Calculated properties

Calculations on a Pca2_1 Hf0.5Zr0.5O2 (111) slab in vacuum (10 cation layers) (polar axis c, Hf and Zr in alternate planes, bare) with r2SCAN+rVV10 (remark: not checked against measurements) yield a spacing between cation layers 1 and 2 (counted from the polarization's positive face) of 2.951 Å, a spacing between cation layers 2 and 3 (counted from the polarization's positive face) of 2.963 Å, a spacing between cation layers 3 and 4 (counted from the polarization's positive face) of 2.964 Å, a spacing between cation layers 4 and 5 (counted from the polarization's positive face) of 2.964 Å, a spacing between cation layers 5 and 6 (counted from the polarization's positive face) of 2.964 Å and a spacing between cation layers 6 and 7 (counted from the polarization's positive face) of 2.964 Å.